{"compound": "Ta on the Al site at the (101)[010] symmetric tilt grain boundary of θ-CuAl2", "system": "number of solute atoms per unit GB area = 4.34 nm⁻²", "method": "DFT (r2SCAN)", "remark": "a lower structure of the clean boundary exists", "min. Ta-Cu interatomic distance, d_min [angstrom]": 2.75, "min. Ta-Al interatomic distance, d_min [angstrom]": 2.78, "dilation normal to the GB plane relative to the clean GB [angstrom]": 0.02}